| Formula | Symmetry | Case | Method | Remark | Result | experiment |
|---|---|---|---|---|---|---|
| Ga1 Ge1 P1 Sr2 | P2₁/m, monoclinic | - | HSE06 | - | calculated minimum vertical gap between the valence and conduction bands 0.93 eV; calculated band gap with SOC 0.44 eV; ρ_calc 4.04 g/cm³; formation energy with respect to competing phases 35 meV per atom | - |
| BaSrGdBiO6 | P-1 | - | r2SCAN | the magnetic order is undecided | largest local moment 6.83 μB; magnetisation μ_0M 0.00 T; E(lowest non-FM order) − E(FM) 0.0 meV per magnetic atom | - |
| Sb3 Sr5 | P6₃/mcm, hexagonal | - | r2SCAN | the magnetic order is undecided | net magnetization 0.12 μ_B/atom | - |
| Ge1 Rb1 Se4 Sm1 | P2₁2₁2₁, orthorhombic | - | HSE06+D3 | - | ρ_calc 5.21 g/cm³; formation energy with respect to competing phases -17 meV per atom | density 4.95 g/cm³ (orthorhombic, calculated from X-ray cell) |
| FeB₂ (iron diboride) | Pmmn, orthorhombic | (110) surface | r2SCAN | - | work function φ 5.18 eV | - |
| KBaBiWO6 | F-43m | (100) surface | band alignment in G0W0 (on r2SCAN's bands) | about 1.9 eV less on a face of like energy; a learned potential puts a cut that couldn't be used 0.07 J/m² lower; the crystal distorts in a learned potential | electron injection barrier from GaAs at the most stable face (G0W0) 3.10 eV | - |
| Ga16 Mg1 Pb7 Se16 Te16 | C2, monoclinic | - | HSEsol | - | net magnetization 0.00 μ_B/atom | - |
| Li32RuTa31O64 | Amm2 | - | r2SCAN | the magnetic order is undecided | largest local moment 1.86 μB; magnetisation μ_0M 0.03 T | - |
| Hf3MoC4 | R-3m | interstitial Cl | r2SCAN | with one C atom pushed out of its site | relaxation volume of one Cl interstitial 26.6 Å^3 | - |
| I2 S2 V1 | P-1, triclinic | - | HSE06 | - | calculated minimum vertical gap between the valence and conduction bands 1.97 eV | - |
| LiGaO₂ (lithium gallium oxide) | Pna2₁, orthorhombic | (010) surface | HSE06, as a correction to r2SCAN | - | HSE06 electron affinity 2.85 eV; ionisation energy (IE) of the most stable crystal face calculated with HSE06 7.94 eV | - |
| Ca7MnV8O16 | C2 | - | HSE06 | - | formation enthalpy -2.66 eV/atom | - |
| Ti3TaIn2C2 | P3m1 | (10-10) surface | r2SCAN+rVV10 | - | γ_surf 2.19 J/m² | - |
| SrSn | Cmcm | - | r2SCAN+rVV10 | - | rigidity modulus 24 GPa; tensile modulus 60 GPa | - |
| Ag1 Zn1 Zr1 | P6₃/mmc, hexagonal | (10-13) surface | r2SCAN | - | work function φ 3.95 eV | - |
| CsZr₂(PO₄)₃ (caesium zirconium phosphate) | R-3c, rhombohedral | - | r2SCAN | - | E_ST (hole) 0.876 eV; self-trapped hole level depth 2.34 eV | - |
| ZrNb3C4 | R-3m | (01-18) surface | r2SCAN | - | γ_surf 1.60 J/m² | - |
| monoclinic ZrO2 | P21/c | interstitial Au | r2SCAN | - | Au–host binding energy for a single guest atom -6.22 eV; relaxation volume of one Au interstitial 13.8 Å^3; ΔM_tot of the cell on adding one Au atom 1 μB | - |
| Dy1 O3 V1 | Pnma, orthorhombic | - | r2SCAN+U | - | ρ_calc 7.77 g/cm³ | - |
| Ca4 Cd1 Se5 | R3m, rhombohedral | - | r2SCAN+rVV10 | - | formation enthalpy -1.72 eV/atom | - |
| ordered Cd₀.₇₅Zn₀.₂₅S | Pmn2₁, orthorhombic | - | r2SCAN | - | rigidity modulus 20 GPa; tensile modulus 55 GPa | - |
| Na1 Nb2 O7 Sr2 | I4/mmm, tetragonal | - | r2SCAN | - | net magnetization 0.05 μ_B/atom | - |
| Au3 Nb2 | I4/mmm, tetragonal | (001) surface, sites: 1 | RPA, on RPBE's structures | - | H adsorption energy (RPA) 0.12 eV; Cl adsorption energy (RPA) -0.83 eV; adsorption energy difference (H minus Cl) in the random phase approximation 0.95 eV | - |
| 1T-zirconium(IV) telluride | - | (0001) surface | r2SCAN | - | ΔE_H* (r2SCAN) 0.95 eV | - |